{"formula": "CoNiSe2", "sg": "P-3m1", "xc": "DFT (PBEsol)", "density [g/cm³]": 7.957, "mean distance to the nearest neighbour [Å]": 2.427, "lattice constant a [Å]": 3.613, "lattice constant c [Å]": 5.086, "mean distance from the Co site to its 8 nearest neighbours [Å]": 2.444}
{"formula": "NiBi2Te4", "case": "sheet", "xc": "DFT (PBEsol)", "work function [eV]": 4.36}
{"formula": "NiPtGe2", "sg": "Pmn21", "case": "+1.8% shear deformation between [010] and [001]", "xc": "DFT (PBEsol)", "mean distance to the nearest neighbour [Å]": 2.418, "shortest distance from Pt to its first shell of neighbours [Å]": 2.398, "longest distance from Pt to its first shell of neighbours [Å]": 2.903}
{"formula": "IrO2", "sg": "P42/mnm", "case": "+1.5% biaxial strain in the (110) plane", "xc": "DFT (PBE)", "lattice constant a [Å]": 4.546, "lattice constant c [Å]": 3.228, "density [g/cm³]": 11.17, "mean distance to the nearest neighbour [Å]": 1.989, "shortest distance from O to its first shell of neighbours [Å]": 1.968, "longest distance from O to its first shell of neighbours [Å]": 2.036, "observed": "unstrained IrO2 (P42/mnm): density = 11.7 g/cm³; unstrained IrO2 (rutile, P42/mnm): a = 4.49, c = 3.14 Å"}